cubic IrCoAl₂ (Fm3̄m, no. 225), (110) surface, film thickness 8.3 Å by r2SCAN -> surface energy 2.22 J/m²
trigonal TaMoSSe₃ (P3m1, no. 156), Hᵢ (q = 0), 24-atom simulation cell by PBE -> density of states within about 0.4 eV of the Fermi level 0.262 states/eV per atom
Sn₂Ge₂H, 2D sheet, outermost H replaced by F by PBE -> work function 7.50 eV
CaGaGe (P63/mmc), As substituting for Ge, 1 in 12 by PBE (remark: doubtful: it includes the strain energy of another functional's geometry) -> substitution energy -0.19 eV
chalcopyrite CuInS₂ (I4̄2d, no. 122), (110) surface, film thickness 7.9 Å by PBE -> mean distance to the nearest neighbour 2.322 Å, distance between the film's outermost nuclei 6.332 Å, shortest distance between two atoms 2.221 Å
triclinic Ge₂SnSiO₈ (P1, no. 1) by MACE-MPA-0 (machine-learned potential) -> energy of formation -2.01 eV per atom
δ-TiH2 (Fm-3m), (111) surface, 10.2 Å film by PBEsol (remark: doubtful: it includes the strain energy of another functional's geometry) -> surface energy 1.61 J/m²
monoclinic Sn₂SiGeO₈ (C2, no. 5) by PW91 -> computed band gap 2.70 eV
monoclinic YTh₃P₇Cl (Cm, no. 8), long dopant–dopant distance by r2SCAN -> density of states within about 0.4 eV of the Fermi level 0.199 states/eV per atom
rhombohedral Sr₃As₂O₈ (R3̄m, no. 166), V_O (q = 0) (3-fold site), pure-element reservoirs, 52-atom supercell by SCAN (remark: doubtful: it includes the strain energy of another functional's geometry) -> defect formation energy 3.06 eV
B-phase VO₂, (100) surface, film thickness 17.2 Å by PBEsol (remark: doubtful: it includes the strain energy of another functional's geometry) -> surface energy 0.91 J/m²
LiGe (I41/amd), (001) surface, 22.9 Å film by PBEsol -> work function 3.40 eV
HfZrW4 (F-43m), neutral W-on-Zr antisite, 24-atom cell, from the pure elements by PBE -> defect formation energy 1.60 eV
trigonal NiAs₂O₆ (P3̄1m, no. 162), (112̄0) surface, film thickness 9.7 Å by PBE -> net moment 0.22 μB per atom
trigonal GaAl₂As₃ (P3m1, no. 156) by HSE06@PBE -> computed band gap 1.91 eV
cubic Ta (Im3̄m, no. 229) by r2SCAN -> density of states within about 0.2 eV of the Fermi level 1.282 states/eV per atom, mean Fermi velocity 6.118 10⁵ m/s
hexagonal Nb₃Te₄ (P6₃/m, no. 176), (0001) surface, film thickness 3.6 Å by PBE -> surface energy 0.43 J/m²
tetragonal BaPbTi₂O₆ (I4mm, no. 107), Tiᵢ (q = 0), pure-element reservoirs, 30-atom supercell by PBEsol -> defect formation energy 2.48 eV
monoclinic Na₂Cu₂TeO₆ (C2/m, no. 12), V_Na (q = 0), 33-atom simulation cell by r2SCAN -> mean outward shift of the defect site's first shell of neighbours 0.053 Å, largest shift of a host atom 0.236 Å
rhombohedral Cd₂SSe (R3m, no. 160), (112̄0) surface, film thickness 4.3 Å by PBEsol -> ionization potential 5.90 eV
monoclinic Zn₂SeTe (P2, no. 3), S_Te (site 1 of 2), substituted fraction x = 1/6 by PBEsol -> substitution energy -0.67 eV
orthorhombic Cd₂Zn₃Se₄Te (Imm2, no. 44), (100) surface, film thickness 4.2 Å by LAK -> computed smallest direct gap 2.363 eV
gamma-MgH₂, V_H (q = 0), 24-atom simulation cell by revTPSS -> net spin moment of the cell 1.004 μB, largest spin moment on one atom 0.044 μB
tetragonal Ta₂VC₃ (I4/mmm, no. 139), Vac_Ta (q = 0), pure-element reservoirs, 30-atom supercell by r2SCAN -> defect formation energy 4.52 eV
trigonal Ge₆S₃Se₂Te (P3m1, no. 156), Te_Se (q = 0) (site 1 of 2), 36-atom simulation cell by PBE -> computed widest gap near the Fermi level 0.263 eV, computed gap between filled and empty levels 0.263 eV
trigonal ScGe₂SbTe₅ (P3m1, no. 156), Hf_Sc, substituted fraction x = 1/4 by rev-vdW-DF2 -> substitution energy 1.42 eV
rhombohedral SnGe₃ (R3m, no. 160), (112̄0) surface, H-passivated thin film, t = 8.5 Å by r2SCAN+rVV10 -> electron affinity 3.77 eV
Co2Ni3Cu2 (R3m) by PET-OMat-S (machine-learned potential) -> elastic constant C44 65.12 GPa
GeSi3O8 (C2), Sn substituting for Si (site 2 of 2), 1 in 6 by PBEsol -> computed widest gap near the Fermi level 3.868 eV, computed gap between filled and empty levels 3.868 eV
Cd₂SnO₄, (010) surface slab, roughly 10 angstroms thick by HSE06@PBE -> electron affinity 5.11 eV
trigonal MnVBi₂ (P3̄m1, no. 164) by LDA -> density of states within about 0.2 eV of the Fermi level 0.969 states/eV per atom, mean Fermi velocity 2.596 10⁵ m/s, spin polarisation near the Fermi level 52.13 %, largest spin moment on one atom 3.927 μB
triclinic InGaAl₂Se₆ (P1, no. 1) by PBEsol (remark: doubtful) -> static permittivity 11.1